Computed values

r²SCAN+rVV10 shifted to the HSE06 gap predicts that MgSn3Br2Cl6 (C2/m) has a lowest photon energy with direct absorption coefficient α_dir ≥ 1 μm⁻¹ of 2.93 eV, a calculated absorption onset relative to the band gap of 0.13 eV, a lowest photon energy with direct absorption coefficient α_dir ≥ 10 μm⁻¹ of 3.35 eV, a coefficient of direct absorption for 589 nm light of 0.00 per μm and an ideal solar conversion efficiency of a 0.5 micron thick PV cell without phonon-assisted absorption of 5.1 %.
r²SCAN shifted to the HSE06 gap predicts that NaLi2SiF8 (P2/m) has a lowest photon energy with direct absorption coefficient α_dir ≥ 1 μm⁻¹ of 4.02 eV, a calculated absorption onset relative to the band gap of 0.23 eV, a lowest photon energy with direct absorption coefficient α_dir ≥ 10 μm⁻¹ of 5.27 eV, a coefficient of direct absorption for 589 nm light of 0.00 per μm and an ideal solar conversion efficiency of a 0.5 micron thick PV cell without phonon-assisted absorption of 0.0 %.